DFT results

crystal; functional; result
GaSb/In0.625Al0.375As on GaSb(110); HSE06+SOC; "electron barrier from GaSb into In₀.₆₂₅Al₀.₃₇₅As -0.657 eV; hole barrier from GaSb into In₀.₆₂₅Al₀.₃₇₅As 0.704 eV; calculated band gap E_g of GaSb 0.593 eV; calculated band gap E_g of In₀.₆₂₅Al₀.₃₇₅As 0.641 eV"
Al0.3125Ga0.6875As0.5Sb0.5/In0.5Al0.5As on InAs(001); HSE06+SOC; "electron barrier from Al₀.₃₁₂₅Ga₀.₆₈₇₅As₀.₅Sb₀.₅ into In₀.₅Al₀.₅As -0.160 eV; hole barrier from Al₀.₃₁₂₅Ga₀.₆₈₇₅As₀.₅Sb₀.₅ into In₀.₅Al₀.₅As 0.438 eV; calculated band gap E_g of Al₀.₃₁₂₅Ga₀.₆₈₇₅As₀.₅Sb₀.₅ 0.749 eV; calculated band gap E_g of In₀.₅Al₀.₅As 1.027 eV"